First-principles data

| compound | space group | method | remark | mixing energy relative to Sc$_{2}$TaC$_{2}$ and Sc$_{2}$TaB$_{2}$ in the C2/c structure [meV per atom] |
|---|---|---|---|---|
| Sc$_{4}$Ta$_{2}$BC$_{3}$ | P1, no. 1 | MS-B86bl | doubtful: it includes the strain energy of another functional's geometry | -2.402 |